Calculated properties

Formula & Symmetry & Case & Method & Remark & EA [eV] \\
\hline
ilmenite-type NaMnCl$_{3}$ (0001) & - & 12.3-Å-thick slab & r²SCAN+rVV10 & - & 3.7 \\
pyrite-type LiO$_{2}$ (001) & - & 9.6-Å-thick slab & PBEsol+D3(BJ) & - & 4.7 \\
CsNaHgTe$_{2}$ (100) & I$\bar{4}$m2 & 11.9-Å-thick slab & DFT-r2SCAN & - & 3.5 \\
Ba$_{2}$BiNbO$_{6}$ (010) & C2/m & 9.0-Å-thick slab & DFT-HSE06 & - & 3.1 \\
MgTe & - & (010) film, about 14 Å thick & DFT-HSE06 & - & 3.1 \\
rocksalt SrS (110) & Fm$\bar{3}$m & 6.3-Å-thick slab & DFT-HSE06 & - & 2.1 \\
CaTi2WO8 & C2/m & (100) surface, 7.0 Å film & DFT-r2SCAN & - & 4.5 \\
CaLaPTe (11$\bar{2}$0) & R3m & 15.1-Å-thick slab & DFT (LDA) & - & 3.5 \\
WSSe & Pm & sheet, 4 layers & HSE06+D3(BJ) & doubtful & 3.8 \\
CuIn2AsTe2 & I-4m2 & (100) surface, 4.4 Å film & HSE12 & - & 3.6 \\
ordered Mg$_{0.5}$Cd$_{0.5}$S$_{0.5}$Se$_{0.5}$ (010) & Pmc2$_{1}$ & 21.5-Å-thick slab & vdW-DF-cx & - & 4.5 \\
Na$_{2}$CN$_{2}$ (010) & C2/m & 4.9-Å-thick slab & HISS & - & 1.2 \\
B2PAs & I-42d & (110) surface, 9.8 Å film & PBEsol+D3(BJ) & - & 4.8 \\
SrBe$_{2}$P$_{2}$ (101) & I4/mmm & 10.5-Å-thick slab & DFT (LDA) & - & 4.3 \\
Hf2TiSiC4 & P3m1 & (11-20) surface, 8.5 Å film & HISS & - & 2.4 \\
Sc$_{2}$InN$_{3}$ (001) & Pmmn & 9.6-Å-thick slab & DFT-HSE06 & - & 4.2 \\
YbCeSe$_{3}$ (100) & Cmcm & 4.0-Å-thick slab & DFT-HSE06 & - & 4.8 \\
Co2P2O7 & P21/c & (010) surface, 4.8 Å film & DFT-r2SCAN & not the ground state & 5.0 \\
Fr$_{2}$Te$_{3}$ (110) & Cmc2$_{1}$ & 6.9-Å-thick slab & DFT-r2SCAN & - & 2.7 \\
YScIn2N4 & P21/m & (010) surface, 5.0 Å film & DFT-r2SCAN & - & 3.1 \\
In$_{2}$S$_{2}$Se & - & isolated sheet & DFT-PBEsol & - & 5.9 \\
KNa2VSe4 & - & (100) film, about 11 Å thick (on the ordered crystal's own axes) & DFT-HSE06 & - & 4.2 \\
CsMgBi (100) & P4/nmm & 7.5-Å-thick slab & HSE12s & - & 2.6 \\
Co$_{2}$Se$_{3}$ (0001) & R$\bar{3}$c & 10.3-Å-thick slab & DFT-HSE06 & doubtful & 4.4 \\
ordered Mg$_{0.2}$Cd$_{0.4}$Hg$_{0.4}$S (100) & Imm2 & 6.2-Å-thick slab & DFT-r2SCAN & - & 4.3 \\
Ti$_{8}$Zn (001) & I4/mmm & 3.9-Å-thick slab & DFT-HSE06 & - & 3.5 \\
SrCaSn (110) & F$\bar{4}$3m & 8.2-Å-thick slab & SCAN & - & 3.1 \\
TlCdAsBr$_{6}$ (11$\bar{2}$0) & P312 & 3.5-Å-thick slab & DFT-PBEsol & - & 4.2 \\
SrTe$_{2}$ (100) & I4/mcm & 6.9-Å-thick slab & mBEEF & - & 3.9 \\
ordered In$_{0.75}$Al$_{0.25}$Sb (11$\bar{2}$0) & P3m1 & 6.8-Å-thick slab & MS-B86bl & - & 4.2 \\
YSI & Pmmn & sheet, 1 layer & r²SCAN+D3(BJ)-ATM+SOC & - & 3.7 \\
SrZnOTe (11$\bar{2}$0) & P6$_{3}$mc & 8.3-Å-thick slab & DFT-HSE06 & - & 2.0 \\